Relaxed structures from a DFT study of B on C's site next to Sc on Si's site in SiC (P63mc); 4H polytype, on the C site with 4 Si at 1.88 to 1.90 Å and the Si site with 4 C at 1.88 to 1.89 Å

They can include metastable forms, forms that only their symmetry keeps from distorting, and reference structures, such as a clean host or a free molecule. Many lattices were held, and may come from another functional. Learned potentials proposed many of the starting structures, and made any amorphous part.

A supercell with the defect (1 B, 79 C, 1 Sc and 79 Si atoms), relaxed in r2SCAN:
160
Lattice="-6.1558 10.6622 0 7.6948 -2.6655 -10.0772 -12.3116 -5.3311 0" pbc="T T T"
Si -7.68 -2.654 -10.07
Si -6.116 0.003 -10.072
Si -3.07 -0.003 -10.076
Si -4.599 2.666 -10.074
Si -1.558 2.654 -10.072
Si 1.534 2.668 -10.072
Si -9.085 -0.013 -9.983
Si -0.134 5.29 -9.999
C -6.156 -5.333 -8.193
C -3.079 -5.338 -8.195
C -7.692 -2.659 -8.185
C -4.619 -2.668 -8.194
C -1.543 -2.663 -8.19
C 1.534 -2.663 -8.19
C 4.612 -2.664 -8.193
C -6.145 -0.001 -8.182
C -3.075 -0.001 -8.188
C 0.001 0.006 -8.191
C 3.077 0.005 -8.191
C -7.686 2.666 -8.184
C -4.612 2.665 -8.186
C -1.543 2.665 -8.185
C 1.539 2.675 -8.189
C -6.159 5.331 -8.191
C -3.086 5.329 -8.19
C -9.198 -0.005 -8.129
C -10.771 2.645 -8.084
C -0.03 5.323 -8.14
Si -4.618 -6.242 -7.564
Si -6.154 -3.562 -7.559
Si -3.085 -3.564 -7.571
Si -0.005 -3.556 -7.567
Si -4.611 -0.894 -7.557
Si -1.537 -0.887 -7.561
Si 1.538 -0.884 -7.564
Si 4.619 -0.889 -7.563
Si -6.152 1.778 -7.552
Si -3.081 1.773 -7.554
Si -0.001 1.779 -7.557
Si 3.08 1.78 -7.558
Si -7.698 4.442 -7.56
Si -4.624 4.442 -7.558
Si -3.078 7.109 -7.568
Si -7.671 -0.895 -7.522
Si -9.232 1.789 -7.528
Si -1.56 4.436 -7.532
Si 1.54 4.449 -7.549
Si 0.001 7.118 -7.535
C -7.692 -6.223 -5.669
C -9.234 -3.552 -5.665
C -6.16 -3.557 -5.664
C -3.092 -3.56 -5.682
C -10.772 -0.882 -5.66
C -4.619 -0.893 -5.665
C -1.539 -0.886 -5.665
C 1.538 -0.884 -5.668
C -6.153 1.776 -5.657
C -3.079 1.775 -5.662
C -0.001 1.78 -5.66
C -10.775 4.448 -5.658
C -7.697 4.443 -5.662
C -4.62 4.442 -5.662
C -1.549 4.438 -5.651
C -6.158 7.107 -5.676
C -3.071 7.102 -5.681
C -7.685 -0.895 -5.641
C -12.322 1.77 -5.642
C -9.219 1.774 -5.636
Si -1.557 -2.675 -5.079
Si -4.603 7.99 -5.08
Si -6.153 -5.334 -5.041
Si -10.77 -2.658 -5.042
Si -7.693 -2.671 -5.03
Si -4.622 -2.669 -5.044
Si -9.227 0.001 -5.028
Si -6.151 0 -5.03
Si -3.083 -0.004 -5.045
Si 0 0.004 -5.038
Si 3.086 -0.002 -5.048
Si -10.771 2.665 -5.043
Si -7.69 2.667 -5.03
Si -4.616 2.665 -5.036
Si -1.543 2.667 -5.038
Si -9.241 5.329 -5.045
Si -6.159 5.332 -5.046
Si -3.081 5.332 -5.04
Si -0.005 5.33 -5.031
Si -1.539 7.994 -5.038
C -9.22 -5.337 -3.166
C -10.772 -2.656 -3.164
C -4.624 -2.669 -3.154
C -3.093 -0.006 -3.164
C -1.54 2.674 -3.162
C -12.31 5.328 -3.151
C -9.238 5.326 -3.155
C -6.156 5.336 -3.153
C -3.076 5.333 -3.153
C -7.729 7.978 -3.207
C -4.582 7.982 -3.209
C -7.698 -2.67 -3.144
C -12.312 -0.003 -3.145
C -9.233 0 -3.144
C -6.159 0.001 -3.146
C -0.001 0.008 -3.117
C -13.846 2.665 -3.149
C -10.77 2.663 -3.15
C -7.69 2.67 -3.143
C -4.616 2.668 -3.147
Si -6.155 8.836 -2.661
Si -10.727 -4.421 -2.522
Si -7.686 -4.446 -2.515
Si -12.311 -1.781 -2.519
Si -9.234 -1.774 -2.512
Si -6.161 -1.777 -2.518
Si -3.088 -1.779 -2.532
Si -13.847 0.889 -2.52
Si -10.772 0.888 -2.518
Si -7.697 0.892 -2.516
Si -4.625 0.89 -2.515
Si -1.584 0.911 -2.522
Si -15.378 3.555 -2.528
Si -12.304 3.553 -2.52
Si -9.234 3.552 -2.522
Si -6.154 3.559 -2.517
Si -3.077 3.56 -2.518
Si -10.773 6.216 -2.523
Si -7.705 6.215 -2.54
Si -4.61 6.223 -2.543
B -6.14 8.343 -0.76
C -10.612 -4.363 -0.686
C -1.7 0.98 -0.685
C -12.312 -1.78 -0.627
C -9.227 -1.751 -0.62
C -6.17 -1.769 -0.624
C -13.844 0.895 -0.624
C -10.775 0.89 -0.623
C -7.704 0.902 -0.623
C -4.658 0.897 -0.623
C -15.328 3.567 -0.623
C -12.288 3.557 -0.623
C -9.231 3.554 -0.625
C -6.157 3.567 -0.622
C -3.094 3.589 -0.624
C -13.807 6.223 -0.622
C -10.765 6.223 -0.626
C -7.706 6.199 -0.636
C -4.625 6.228 -0.639
C -9.278 8.896 -0.628
Sc -6.159 10.484 -0.168
Si -10.758 -2.664 -0.008
Si -7.7 -2.661 -0.003
Si -12.309 -0.006 -0.004
Si -9.234 0.011 0
Si -6.177 0.007 -0.001
Si -3.117 0.026 -0.005
Si -7.693 2.672 -0.002
Si -4.622 2.675 -0.001
Si -1.552 2.675 -0.005
Si -15.348 5.357 -0.001
Si -10.803 7.999 0
